formula; system; functional; remark; EB(Ti 2p3/2) − EB(substrate Ti 2p3/2) [eV]
pristine TiN(100); "surface Ti atom (bonded to 6 N; 2.2 Å below the surface's top heavy atom; one of 13 alike)"; RPBE ΔSCF on r²SCAN+rVV10 geometries; its lab check passed, but had no case like this; -0.15
clean C54 TiSi2(001) surface; "surface Ti atom (bonded to 7 Si, and to F of the adsorbate; 0.2 Å above the adsorbate-free surface's top heavy atom; one of 2 alike) beside reacted XeF2 (split into Xe (on Ti) and 2 × F (on Ti)), at a coverage of 0.64/nm²"; RPBE ΔSCF on r²SCAN+rVV10 geometries; "its lab check passed, but had no case like this; the thin slab distorts; the surface is metastable, as it has a lower form; other products may be lower"; 1.06